## gaseous SbMe2(OiPr), name: isopropoxodimethylantimony
PBE0-D3(BJ)//ωB97X-D3(BJ) results
remark: not checked against measurements; the ion is at best metastable
adiabatic electron affinity: -0.15 eV
vertical electron detachment energy of the anion: 0.48 eV